Computed values

trigonal HfSb2Se5 (P-3m1, trigonal) | HSE06 with spin-orbit coupling | HSE06 direct–fundamental gap difference including SOC 0.34 eV | E_g(HSE06) − E_g(HSE06+SOC) 0.01 eV
hexagonal Ca5P3H (P63/mcm, hexagonal) | HSE06 | calculated smallest direct band-gap energy E_g,dir 1.41 eV | crystallographic density D_x 2.53 g cm⁻³ | energy above the convex hull of competing phases -36 meV atom⁻¹